DFT-PBEsol run on t-Hf0.5Zr0.5O2 (P42/nmc) with 3.12% N on the anion sites and 1.56% compensating O vacancies (per O site), in-plane lattice fixed to the polar phase's (111) plane at 0% biaxial strain, most stable orientation of this phase, one Hf16Zr16O61N2 special quasirandom structure (remark: not checked against measurements) finished: mean optical permittivity = 5.48
DFT-r2SCAN run on t-phase HfO2 (P42/nmc) with 6.25% Ba (cation-site basis) and 3.12% compensating O vacancies (O-site basis), in-plane lattice fixed to the polar phase's (001) plane at -2% biaxial strain, most stable orientation of this phase, one Hf30Ba2O62 special quasirandom structure (remark: not checked against measurements; the tetragonal cell is distorted, and is tetragonal only on average) finished: mean optical permittivity = 4.65